Q: What does WC give for Y substituting for Sr in tetragonal SrC2 (space group I4/mmm) (1 in 8) (remark: doubtful)?
A: The net spin moment of the cell is 0.415 μB and the largest spin moment on one atom is 0.057 μB.

Task: estimate the optB88-vdW result for a 2D sheet of ZrPbPBr (space group No. 31) (number of layers: 1).
Answer: density of states within about 0.2 eV of the Fermi level 0.423 states/eV per atom

Task: estimate the optB88-vdW result for the (11-20) surface of TiS (space group No. 187) (d<sub>slab</sub> = 11.4 Å).
Answer: density of states within about 0.2 eV of the Fermi level 0.662 states/eV per atom

Task: estimate the PBEsol+D3(BJ) result for the (0001) surface of dhcp Al (space group P63/mmc) (11.8 Å film).
Answer: surface energy 1.41 J/m²
When Al (Fm-3m) is measured, the mean surface energy is 1.08 J/m² (solid at melting point).

Task: estimate the r2SCAN+D3(BJ) result for a neutral Y vacancy in AuCu3-type YIn3 (space group Pm-3m) (32-atom cell).
Answer: density of states within about 0.4 eV of the Fermi level 0.426 states/eV per atom

Task: estimate the DFT (PBEsol) result for a neutral Nb-on-Ta antisite in HfTa2NbC4 (space group C2/m) (32-atom cell).
Answer: density of states within about 0.4 eV of the Fermi level 0.303 states/eV per atom

Q: What does PBE0@PBE give for Cd<sub>2</sub>ZnSTe<sub>2</sub> (space group No. 44)?
A: The theoretical smallest direct gap is 2.140 eV.

Q: What does DFT (PBEsol) give for a 2D sheet of VSnSe<sub>3</sub>S?
A: The spin polarisation near the Fermi level is 21.38 % and the largest spin moment on one atom is 0.451 μB.

Task: estimate the r2SCAN+D3(BJ) result for a 2D sheet of PbHgTe<sub>2</sub> (space group No. 156) (3-layer slab) (remark: doubtful: the k-mesh, or the interpolation on it, may be too coarse).
Answer: ionization potential 4.95 eV

Q: What does DFT (PBE) give for the (110) surface of TaNbC<sub>2</sub> (space group No. 123) (d<sub>slab</sub> = 8.9 Å) (remark: doubtful: it includes the strain energy of another functional's geometry)?
A: The surface energy is 1.49 J/m².

Q: What does DFT (PBE) give for the (11-20) surface of Ti<sub>4</sub>SiPd (space group No. 187) (d<sub>slab</sub> = 4.5 Å)?
A: The density of states within about 0.2 eV of the Fermi level is 1.891 states/eV per atom.

Q: What does DFT (PBE) give for the (100) surface of MoP<sub>2</sub> (space group No. 12) (d<sub>slab</sub> = 14.7 Å)?
A: The density of states within about 0.2 eV of the Fermi level is 0.334 states/eV per atom.